Calculated properties

Within LDA, TaReS2Se2 (space group P3m1) (remark: doubtful: it includes the strain energy of another functional's geometry) is found to have a ΔEf of -0.67 eV atom⁻¹.

Within MACE-MPA-0 (machine-learned potential), Hf₂ZrGeO₈ (space group Pmm2, orthorhombic) is found to have a ΔEf of -3.03 eV atom⁻¹.

Within PBE, RuFeSi4 (space group P4/mmm) is found to have a ΔEf of -0.27 eV atom⁻¹.

LiAlF₄ (space group R-3m, rhombohedral) was studied in PBE+D3(BJ), where its ΔEf equals -3.35 eV atom⁻¹.

Within r2SCAN, VPtSi (space group F-43m, cubic) (remark: doubtful: it includes the strain energy of another functional's geometry) is found to have a ΔEf of -0.56 eV atom⁻¹.

BaSrCoO₃ (space group C2/c, monoclinic) was studied in PBE+U, where its ΔEf equals -2.45 eV atom⁻¹.

ZrHfSi2 (space group Pmmm) was studied in PBE, where its ΔEf equals -0.51 eV atom⁻¹.

CrCoBr₄ (space group Cmmm, orthorhombic) was studied in PBEsol, where its ΔEf equals -0.56 eV atom⁻¹.